Simulation summary

compound & system & method & remark & result \\
\hline
the aqueous cleavage of the Si-N bond of Si(NHSiH3)(NH2)2-NHSiH3 (a cluster model of silicon nitride) by acid hydrolysis with H3O⁺ & 3 further explicit waters, etchant at 1 mol/L, associative path & ωB97M-V/C-PCM//B3LYP-D4 & this method missed its lab check; in ωB97M-V/SMD it lies below a neighboring minimum, so is no barrier from that side & relative free energy of TS3 (3 H transfers, 25 °C, isolated reactants = 0) 1.5 kJ/mol; relative Gibbs energy of TS4 (hydrogen transfer, 25 °C, separated reactants taken as zero) 5.4 kJ/mol \\
Si–N bond cleavage by F⁻ in the silicon nitride cluster model Si(OH)3-NH2 in aqueous solution & 1 further explicit water, etchant at 1 mol/L, associative path & r2SCAN-D4/SMD//B3LYP-D4 & this method missed its lab check; in ωB97M-V/SMD it lies below a neighboring minimum, so is no barrier from that side; with so few waters the separated reactants lie too high, so the etchant seems too reactive & relative Gibbs energy of the third transition state (hydrogen transfer, 25 °C, separated reactants = 0) -9.6 kJ/mol \\
HF-induced splitting of Ga(OH)2(H2O)-PH2 (GaP model cluster) at its Ga–P bond under aqueous conditions & 1 M etchant, 6 more waters treated explicitly, bond from the metal to the incoming group forms first & r2SCAN-D4/SMD//B3LYP-D4 & this method missed its lab check; in ωB97M-V/SMD it lies below a neighboring minimum, so is no barrier from that side; includes the metal's uptake of water; the metal may hold too few waters & relative Gibbs energy of TS3 (Ga-P scission, 25 °C, separated reactants = 0) -23.6 kJ/mol \\
the aqueous cleavage of the Si-O bond of Si(CH3)(OH)2-OSi(OH)3 (a cluster model of a low-k organosilicate) by HF with H3O⁺ & 3 further explicit waters, etchant at 1 mol/L, its parts already together, associative path & LC-ωPBE-D3(BJ)/SMD//B3LYP-D4 & this method missed its lab check; in ωB97M-V/SMD it lies below a neighboring minimum, so is no barrier from that side & relative Gibbs energy of the third transition state (hydrogen transfer, 25 °C, separated reactants = 0) 43.0 kJ/mol \\